Simulation summary

DFT-r2SCAN gives Cu4Al (space group Cmmm) an average volume per atom of 13.6 A^3/atom.